First-principles data

Task: estimate the r2SCAN result for Fe_Si in α-Si3N4 (P31c, #159) (Wyckoff position 6c, coordinated by 4 N at an average distance of 1.74 Å).
Answer: minimum Fe–N interatomic distance in charge state +2 1.76 Å, distance of the Fe atom from the lattice site, charge +2 0.14 Å, minimum Fe–N interatomic distance in charge state 0 1.83 Å, distance of the Fe atom from the lattice site, charge 0 0.05 Å, minimum Fe–N interatomic distance in charge state -1 1.89 Å and distance of the Fe atom from the lattice site, charge -1 0.06 Å